DFT results

| Compound | Method | Remark | Result |
|---|---|---|---|
| O on the Re(0001)-supported Pt monolayer with an interlayer of Os (slab strained by +2.2%) | BEEF-vdW (Quantum ESPRESSO, free layers: 2, layers: 4) | - | O adsorption energy at 1/4 ML -0.827 eV; O adsorption energy from 1/4 to 1/2 ML -0.336 eV; O adsorption energy from 1/2 to 1 ML 0.554 eV; upright O vibration at 1/4 ML 421 cm⁻¹ |
| O-covered Ni–Ir–Ni(111) surface under a strain of +7% | BEEF-vdW (VASP) | - | O adsorption energy at 1/4 ML -2.47 eV; O adsorption energy from 1/4 to 1/2 ML -1.79 eV; O adsorption energy from 1/2 to 1 ML -0.494 eV; change in work function at 1/4 ML 0.88 eV; upright O vibration at 1/4 ML 427 cm⁻¹ |
| O/Nb(110) system at an applied strain of +10% | PET-MAD (a learned potential) | - | O adsorption energy at 1/4 ML -6.23 eV; O adsorption energy from 1/4 to 1/2 ML -5.88 eV; O adsorption energy from 1/2 to 1 ML -5.12 eV; upright O vibration at 1/4 ML 454 cm⁻¹ |
| O/Pt(111) system at an applied strain of +6% | r²SCAN (VASP, four layers) | - | O adsorption energy at 1/4 ML -1.69 eV; change in work function at 1/4 ML 0.14 eV; upright O vibration at 1/4 ML 367 cm⁻¹ |
| O* on the Ir monolayer of Ir/V/Pd(111) | PET-MAD (a learned potential) | - | O adsorption energy at 1/4 ML -2.19 eV; O adsorption energy from 1/4 to 1/2 ML -1.88 eV; O adsorption energy from 1/2 to 1 ML -0.738 eV; upright O vibration at 1/4 ML 481 cm⁻¹ |
| oxygen adsorbed on a single atomic layer of aluminum on copper (111) | HSE06 (our DFT code) | a layer is far from its own lattice | O adsorption energy at 1/4 ML -3.87 eV; O adsorption energy from 1/4 to 1/2 ML -3.82 eV; O adsorption energy from 1/2 to 1 ML -3.73 eV; change in work function at 1/4 ML 0.43 eV |
| oxygen on a monolayer of Re on W(110) at -2% strain | r²SCAN (our DFT code, four layers) | - | O adsorption energy at 1/4 ML -3.49 eV; O adsorption energy from 1/4 to 1/2 ML -3.40 eV; O adsorption energy from 1/2 to 1 ML -2.82 eV; change in work function at 1/4 ML 0.11 eV; upright O vibration at 1/4 ML 516 cm⁻¹ |
| O/W(110) system at an applied strain of +2% | the mean of r²SCAN and BEEF-vdW | - | O adsorption energy at 1/4 ML -4.21 eV; O adsorption energy from 1/4 to 1/2 ML -4.16 eV; O adsorption energy from 1/2 to 1 ML -3.63 eV; change in work function at 1/4 ML -0.06 eV; upright O vibration at 1/4 ML 490 cm⁻¹; energy of swapping the top two layers under oxygen 0.00 eV/atom |
| adsorbed oxygen on a single-layer Ni skin on Cu(111) (slab strained by -2%) | the mean of r²SCAN and BEEF-vdW | - | O adsorption energy at 1/4 ML -2.53 eV; O adsorption energy from 1/4 to 1/2 ML -1.51 eV; O adsorption energy from 1/2 to 1 ML 0.0674 eV; upright O vibration at 1/4 ML 504 cm⁻¹; energy of swapping the top two layers under oxygen 0.33 eV/atom |
| oxygen on a monolayer of Co on Cu(111) at +3% strain | the mean of r²SCAN and BEEF-vdW | - | O adsorption energy at 1/4 ML -3.21 eV; O adsorption energy from 1/4 to 1/2 ML -2.18 eV; O adsorption energy from 1/2 to 1 ML -1.89 eV; change in work function at 1/4 ML 0.14 eV; upright O vibration at 1/4 ML 427 cm⁻¹; energy of swapping the top two layers under oxygen 0.58 eV/atom |
| oxygen adsorbed on a single atomic layer of zinc on copper (111) | PET-MAD (a learned potential) | - | O adsorption energy at 1/4 ML -2.52 eV; O adsorption energy from 1/4 to 1/2 ML -1.93 eV; O adsorption energy from 1/2 to 1 ML 0.635 eV; upright O vibration at 1/4 ML 472 cm⁻¹ |
| O/Co(0001) system at an applied strain of -4.5% | PET-MAD (a learned potential) | - | O adsorption energy at 1/4 ML -3.86 eV; O adsorption energy from 1/4 to 1/2 ML -2.81 eV; O adsorption energy from 1/2 to 1 ML -0.931 eV; upright O vibration at 1/4 ML 604 cm⁻¹ |
| oxygen on a monolayer of Cu on Pt on Cu(111) at +6% strain | PET-MAD (a learned potential) | - | O adsorption energy at 1/4 ML -3.00 eV; O adsorption energy from 1/4 to 1/2 ML -1.84 eV; O adsorption energy from 1/2 to 1 ML -0.237 eV; upright O vibration at 1/4 ML 427 cm⁻¹ |
| O/Hf(0001) system at an applied strain of +2% | PET-MAD (a learned potential) | - | O adsorption energy at 1/4 ML -7.48 eV; O adsorption energy from 1/4 to 1/2 ML -7.05 eV; O adsorption energy from 1/2 to 1 ML -6.55 eV; upright O vibration at 1/4 ML 462 cm⁻¹ |
| oxygen adsorbed on a single atomic layer of platinum on iridium (111) | r²SCAN (VASP, free layers: 2, k points: 12, layers: 4) | - | O adsorption energy at 1/4 ML -0.726 eV; O adsorption energy from 1/4 to 1/2 ML -0.178 eV; O adsorption energy from 1/2 to 1 ML 0.982 eV; change in work function at 1/4 ML 0.36 eV |
| O/Ir(111) system at an applied strain of +4% | PET-MAD (a learned potential) | - | O adsorption energy at 1/4 ML -3.12 eV; O adsorption energy from 1/4 to 1/2 ML -2.42 eV; O adsorption energy from 1/2 to 1 ML -1.61 eV; upright O vibration at 1/4 ML 393 cm⁻¹ |
| oxygen on a monolayer of Ti on Ir on Pt(111) at +0.6% strain | the mean of r²SCAN and BEEF-vdW | - | O adsorption energy at 1/4 ML -6.67 eV; change in work function at 1/4 ML 0.18 eV; energy of swapping the top two layers under oxygen 0.96 eV/atom |
| O/Tc(0001) system at an applied strain of -3% | BEEF-vdW (VASP) | - | O adsorption energy at 1/4 ML -3.26 eV; O adsorption energy from 1/4 to 1/2 ML -3.03 eV; change in work function at 1/4 ML 0.37 eV; upright O vibration at 1/4 ML 521 cm⁻¹ |
| O on the Co(0001)-supported Cu monolayer with an interlayer of Ni (slab strained by +1.5%) | PET-MAD (a learned potential) | - | O adsorption energy at 1/4 ML -2.41 eV; O adsorption energy from 1/4 to 1/2 ML -0.96 eV; O adsorption energy from 1/2 to 1 ML 0.743 eV; upright O vibration at 1/4 ML 503 cm⁻¹ |
| oxygen adsorbed on a single atomic layer of aluminum on ruthenium (0001) | PET-MAD (a learned potential) | - | O adsorption energy at 1/4 ML -5.16 eV; O adsorption energy from 1/4 to 1/2 ML -5.17 eV; O adsorption energy from 1/2 to 1 ML -5.82 eV; upright O vibration at 1/4 ML 430 cm⁻¹ |
| adsorbed oxygen on a single-layer Li skin on Pt(111) (slab strained by +8%) | BEEF-vdW (Quantum ESPRESSO) | - | O adsorption energy at 1/4 ML -3.08 eV; O adsorption energy from 1/4 to 1/2 ML -2.57 eV; O adsorption energy from 1/2 to 1 ML -2.32 eV; change in work function at 1/4 ML 0.37 eV; upright O vibration at 1/4 ML 292 cm⁻¹ |
| O/Cu(111) | r²SCAN (VASP, four layers) | - | O adsorption energy at 1/4 ML -1.71 eV; O adsorption energy from 1/4 to 1/2 ML -0.33 eV; change in work function at 1/4 ML 0.91 eV; upright O vibration at 1/4 ML 482 cm⁻¹ |
| oxygen on Al(111) at -2.5% strain | PET-MAD (a learned potential) | - | O adsorption energy at 1/4 ML -5.39 eV; O adsorption energy from 1/4 to 1/2 ML -5.52 eV; O adsorption energy from 1/2 to 1 ML -5.81 eV; upright O vibration at 1/4 ML 422 cm⁻¹ |
| O-covered Os–Ru–Os(0001) surface under a strain of +1% | r²SCAN (our DFT code, four layers) | - | O adsorption energy at 1/4 ML -2.95 eV; O adsorption energy from 1/4 to 1/2 ML -2.43 eV; change in work function at 1/4 ML -0.06 eV; upright O vibration at 1/4 ML 496 cm⁻¹ |